Q: What does HSE06 give for a near-interface Ge dangling bond with three Ge back-bonds at GeO₂/Ge(111) (1.0 Å into the Ge from interface 1, total charge 0, reaction: Ge• + H2 → Ge-H + H) (remark: one path at one site in one model; the released atom ends up bonded, not free; may include a change elsewhere in the stack; the reactants have a lower arrangement; not checked against measurements)?
A: The ETS − EIS is 1.03 eV and the reaction energy (negative = exothermic) is 0.07 eV.

Q: What does HSE06 give for a Si dangling bond (backed by three Si, a model of the Pb1 centre) near the interface of SiO2 on Si(001) (model 3) (1.0 Å into the Si from interface 1, total charge -1, reaction: Si-H → H in one of that atom's back bonds) (remark: one path at one site in one model; a carrier stays in the bands, so the reacting atoms have another charge; this method missed its lab check)?
A: The ETS − EIS is 1.96 eV, the reverse reaction barrier is 0.05 eV and the reaction energy (negative = exothermic) is 1.91 eV.